Computed values

## AlGaSe3 monolayer, α-In2Se3 structure, selenium-aluminum-selenium-gallium-selenium from the bottom, the polar form is the one with its fourfold metal below, in a form with sixfold metals and the middle anion off-centre, on its own relaxed lattice
DFT (PBEsol) results
remark: not checked against measurements
ΔE relative to the polar phase: -130.89 meV per 5-atom cell

## Al2Pt (space group Fm-3m, cubic), B at a vacancy trap on the Pt sublattice, B coordinated by 8 Al
r2SCAN meta-GGA results
remark: not checked against measurements; the lowest interstitial has a host atom off its site, which may take a high barrier to reach; in the undisturbed crystal it would dissolve less, bind to vacancies much more strongly and perhaps move faster
interstitial B–vacancy binding energy without zero-point correction (positive = attractive): 2.61 eV
binding energy E_b between the vacancy and the B interstitial (zero-point vibrations included, positive if binding is favourable): 2.61 eV

## Ti_Si substitutional defect at the Σ11 (113) symmetric [1-10]-tilt grain boundary in fluorite NiSi2, solute coverage of one atom per 0.72 nm²
RPBE results
remark: not checked against measurements; the cut leaves faces that lie above the crystal's plain ones
Rice-Wang ΔW_sep per solute, no solute migration to a better surface site after cleavage (< 0 embrittling): 1.84 eV

## wurtzite ZnO (space group P63mc), Li on Zn's site next to N on O's site, charge -1, spin 1/2, about C3v symmetry, nucleus: Zn with 4 O at 1.97 to 2.00 Å, 2.99 Å from the atom with the most spin
HSE06 hybrid DFT results
⁶⁷Zn electric quadrupole coupling e²qQ/h: 5.87 MHz
electric field gradient asymmetry parameter: 0.00
N↑ − N↓ in the atom's Voronoi cell: 0.003 electrons
N_s↑ − N_s↓ in the atom's PAW sphere: -0.001 electrons
l = 1 component of the spin population in the atom's PAW sphere: -0.001 electrons
d-projected spin magnetization within the atom's PAW sphere: 0.002 electrons

## a 4-atom Bi cluster on Rh(111), lowest form found, unreacted with the surface
DFT (PBEsol) results
remark: the same calculation in r2SCAN+rVV10 missed its lab check; a larger cell may hold a lower, longer shape
binding energy per atom relative to isolated adatoms (positive = bound): -0.02 eV
detachment energy of one atom to an isolated adatom: -0.09 eV
E_b = (E_slab + n E_atom − E_cluster/slab)/n: 4.63 eV
splitting energy into 2-atom + 2-atom adsorbed clusters: -0.14 eV

## atomic Al adsorbed on Al/Rh-terminated RhAl(110) precovered with 4.0 Cl per nm², supercell area of 1.01 nm²
optB88-vdW//rev-vdW-DF2 results
remark: the same calculation in rev-vdW-DF2 missed its lab check on clean surfaces; the layer rearranges into a higher form than its reference, and a lower one may exist; an adsorbed state may be short-lived
formation energy relative to Al(s): -0.30 eV
shift in adsorption energy vs. the clean surface (positive if weaker): 0.34 eV

## GaN, Rh interstitial defect (Rh_i), charge 0, spin 1/2, about C1 symmetry, nucleus: Ga with 4 N at 1.89 to 2.12 Å and 1 Rh at 2.30 Å, 2.3 Å from the atom with the most spin
r²SCAN on HSE06 geometries results
remark: the isotropic part lacks core polarization; in a test radical the isotropic part was over 25% off the all-electron value
⁶⁹Ga isotropic hyperfine coupling: -61.5 MHz
b(⁶⁹Ga) (axial hf term, A∥ = a + 2b): 4.53 MHz

## c-BN, Be incorporated on the B sublattice complexed with a vacant N site (BeB–VN), charge 0, atom: N with 3 B at 1.52 to 1.54 Å and 1 Be at 1.63 Å, 1.6 Å from the defect
r2SCAN meta-GGA results
remark: the vacancy's electrons may be shared out unevenly
QTAIM atomic charge of N in the ground state: -2.26 e
shift in the QTAIM atomic charge of N from its value in the defect-free crystal: -0.07 e

## F on N's site with added H near the interface of Si3N4 on the polar faces of GaN, Si3N4/GaN interface 1, gallium-polar (0001) orientation of the GaN, 3.2 Å into the GaN
TASK results
remark: one site in one model; one charge is only metastable; its depth differs with its charge; the same calculation in HSE06 missed its lab check
E_t − E_v (+2/+1), GaN: -0.38 eV

## N2H4-based thermal ALD of ruthenium from [Ru(acac)2(CO)2] on Ru(10-11), doses: 10 Pa for 2 s then 100 Pa for 10 s, with 5 s purges, acac: acetylacetonate
a mean-field microkinetic model on rev-vdW-DF2 (worse than guessing on published processes) results
remark: this model missed its lab check; the precursor already loosens a ligand as it lands; the model has no sink for the precursor's carbon, so any that stays limits growth; self-limited growth, with solid C favoured
net Ru GPC at 300 °C: 0.81 atoms/nm²

## hexagonal La2O3, Cr incorporated on the La sublattice (CrLa), charge -2, spin 5/2, about C1 symmetry, nucleus: La with 7 O at 2.35 to 2.95 Å, 3.37 Å from the atom with the most spin, mean of 2 alike
r²SCAN on HSE06 geometries results
remark: hardly checked against measurements for such a metal; this charge is never the stable one; the ground state is unsure; the isotropic part lacks core polarization
isotropic HFCC for lanthanum-139: 1.41 MHz
b(¹³⁹La) (A∥ = a_iso + 2b): 0.71 MHz

## the reaction SiHCl3* → SiHCl2* + Cl* on Si-terminated IrSi(011) (axes b < a < c) precovered with 2.5 CH2CHCH2 per nm², 1.57 nm² cell
r²SCAN+rVV10//rev-vdW-DF2 results
remark: the same calculation in rev-vdW-DF2 missed its lab check on clean surfaces' barriers; the barrier may be too high, as the path starts above the reactants' lowest state; the layer rearranges into a higher form than its reference, and a lower one may exist; the saddle is mainly another motion than the bond's breaking; further bonds break past the saddle
activation barrier relative to the adsorbed reactant: 0.88 eV
transition-state energy relative to the separately adsorbed products: 1.93 eV
apparent activation barrier, referenced to the gas-phase reactant: 0.46 eV